Simulation summary

r2SCAN+rVV10 gives one adsorbed Ni atom on a (111)-oriented Au substrate compressed by 1.5% along both in-plane directions a nearest-neighbor Au distance at the lowest-energy site of 2.48 angstrom, a h_ad at the global-minimum site (zero at the clean surface's outermost atom) of 1.80 angstrom, a Bader charge in the most favourable adsorption site of 0.42 e, an absolute Hirshfeld spin moment of the adatom at its most stable site of 1.13 μ_B and an energy in the hcp hollow less that in the fcc hollow of 0.043 eV.